[DFT (PBEsol)] Pb2Si2CGe3 (Cm): volume = 22.7 Å³/atom
[DFT-LDA] VZn (P2_1/m): density of states within about 0.2 eV of the Fermi level = 0.914 states/eV per atom
[AM05] LaNiZn4 (P-6m2) (remark: doubtful: it includes the strain energy of another functional's geometry): formation energy = -0.30 eV/atom
[r2SCAN+D3(BJ)] PtSeTe (P-3m1), -0.75% uniaxial strain parallel to [1-100] (remark: without LO-TO splitting): highest zone-center phonon = 210 cm-1
[DFT (PBEsol)] TlPSSe2 (Immm): volume = 25.4 Å³/atom
[DFT-LDA] NiAg8 (I4/mmm): density of states within about 0.2 eV of the Fermi level = 0.342 states/eV per atom
[PET-OMat-S (machine-learned potential)] tungsten diarsenide (C2/m) (remark: without LO-TO splitting): highest zone-center phonon = 294 cm-1
[PET-OMAD-S (machine-learned potential)] AgZnInS3 (Cm): shear modulus (Hill average) = 19.73 GPa, Young's modulus (Hill average) = 53.75 GPa, Poisson's ratio (Hill average) = 0.362, longitudinal speed of sound in a polycrystal = 4.366 km/s, transverse speed of sound in a polycrystal = 2.030 km/s, elastic Debye temperature = 242.2 K